Calculated properties

A Ga atom (bonded to 4 O; 3.96 Å from the defect) at interstitial H (charge -1; as H on metal; nearest metals Zn at 1.6 Å, Zn at 2.0 Å, Zn at 3.2 Å, Ga at 3.2 Å and Zn at 3.5 Å) in amorphous Ga-Zn oxide (Ga:Zn = 1:1) was studied in r²SCAN (remark: not checked against measurements; a learned potential made the glass; usually not the lowest form at this charge; without the cell's charged background, about 0.2 eV higher per unit of positive charge; with the core hole its sign may differ), where its initial-state gallium 1s core-electron binding energy minus its mean value in the film without defects equals -0.12 eV and its ΔEB(Ga 1s, initial state) with respect to the same site in the defect-free cell equals -0.01 eV.
Within r²SCAN, a Ga atom (neighbours O at 1.95, 1.95, 1.96 and 1.99 Å; H at 1.69 Å; nearest metal Ga at 2.67 Å; 1.69 Å from the defect) at an O vacancy with one H 2.0 Å away (charge -1; as H on metal; the missing O was bonded to 2 Ga and 2 Zn; the metals nearest to the vacant site are Ga at 1.5 Å, Zn at 1.6 Å, Ga at 2.0 Å, Zn at 2.7 Å and Zn at 2.8 Å) in amorphous Ga-Zn-O with Ga:Zn = 2:1 (remark: not checked against measurements; a learned potential made the glass; metals trap two of the electrons; without the cell's charged background, about 0.2 eV higher per unit of positive charge; with the core hole its sign may differ) is found to have an initial-state gallium 1s core-electron binding energy minus its mean value in the film without defects of -0.06 eV and a ΔEB(Ga 1s, initial state) with respect to the same site in the defect-free cell of -0.14 eV.
Within r²SCAN, a Ga atom (bonded to 4 O; 3.45 Å from the defect) at interstitial H (charge -1; as a hydroxyl; nearest metals Ga at 2.6 Å, In at 2.6 Å, In at 2.6 Å, Ga at 3.1 Å and In at 3.2 Å) in amorphous In-Ga-O with In:Ga = 1:1 (remark: not checked against measurements; a learned potential made the glass; it may ionize in a larger cell; metals trap two of the electrons, and in HSE06 such forms are almost never as stable as charge +1; includes a lasting rearrangement of the glass; without the cell's charged background, about 0.2 eV higher per unit of positive charge; with the core hole its sign may differ) is found to have an initial-state gallium 1s core-electron binding energy minus its mean value in the film without defects of 0.32 eV and a ΔEB(Ga 1s, initial state) with respect to the same site in the defect-free cell of 0.08 eV.
A Ga atom (bonded to 4 O; 3.38 Å from the defect) at an O vacancy holding one H (charge +1; as H on metal; the missing O was bonded to 1 In, 1 Ga and 1 Zn; nearest metals Ga at 1.9 Å, Zn at 1.9 Å, In at 2.2 Å, Ga at 3.5 Å and Ga at 3.5 Å) in amorphous phase of InGaZnO4 (3 K/ps quench) was studied in r²SCAN (remark: not checked against measurements; a learned potential made the glass; without the cell's charged background, about 0.2 eV higher per unit of positive charge; with the core hole its sign may differ), where its initial-state gallium 1s core-electron binding energy minus its mean value in the film without defects equals 0.03 eV and its ΔEB(Ga 1s, initial state) with respect to the same site in the defect-free cell equals 0.07 eV.
A Ga atom (bonded to 4 O; 2.62 Å from the defect) at interstitial H (charge +1; as a hydroxyl; nearest metals Ga at 2.5 Å, Ga at 2.6 Å, In at 2.7 Å, Ga at 3.2 Å and Ga at 3.4 Å) in amorphous In-Ga-O with In:Ga = 1:5 was studied in r²SCAN (remark: not checked against measurements; a learned potential made the glass; includes a lasting rearrangement of the glass; without the cell's charged background, about 0.2 eV higher per unit of positive charge; with the core hole its sign may differ), where its initial-state gallium 1s core-electron binding energy minus its mean value in the film without defects equals -0.12 eV and its ΔEB(Ga 1s, initial state) with respect to the same site in the defect-free cell equals 0.09 eV.
A Ga atom (bonded to 5 O; to 4 O without the defect; 3.58 Å from the defect) at an O vacancy (charge 0; the missing O was bonded to 1 In, 1 Ga and 1 Zn; nearest metals Ga at 1.5 Å, In at 1.6 Å, Zn at 2.2 Å, Ga at 3.3 Å and Ga at 3.6 Å) in amorphous In-Ga-Zn oxide (In:Ga:Zn = 1:4:1) was studied in r²SCAN (remark: not checked against measurements; a learned potential made the glass; with the core hole its sign may differ), where its initial-state gallium 1s core-electron binding energy minus its mean value in the film without defects equals 0.32 eV and its ΔEB(Ga 1s, initial state) with respect to the same site in the defect-free cell equals 0.09 eV.
A Ga atom (bonded to 4 O; 3.26 Å from the defect) at an O vacancy (charge 0; the missing O was bonded to 3 Ga; nearest metals Ga at 1.4 Å, Ga at 1.6 Å, Ga at 2.6 Å, Ga at 3.3 Å and Ga at 3.3 Å) in amorphous Ga-Zn-O with Ga:Zn = 5:1 was studied in r²SCAN (remark: not checked against measurements; a learned potential made the glass; includes a lasting rearrangement of the glass; with the core hole its sign may differ), where its initial-state gallium 1s core-electron binding energy minus its mean value in the film without defects equals 0.04 eV and its ΔEB(Ga 1s, initial state) with respect to the same site in the defect-free cell equals -0.15 eV.
A Ga atom (neighbours O at 1.81, 1.83, 1.83 and 1.85 Å; nearest metal Ga at 2.99 Å; 2.44 Å from the defect) at interstitial H (charge +1; as a hydroxyl; nearest metals Ga at 2.4 Å, In at 2.6 Å, In at 2.7 Å, In at 3.0 Å and Ga at 3.1 Å) in amorphous In-Ga-O with In:Ga = 1:2 was studied in r²SCAN (remark: not checked against measurements; a learned potential made the glass; without the cell's charged background, about 0.2 eV higher per unit of positive charge; with the core hole its sign may differ), where its initial-state gallium 1s core-electron binding energy minus its mean value in the film without defects equals 0.56 eV and its ΔEB(Ga 1s, initial state) with respect to the same site in the defect-free cell equals 0.43 eV.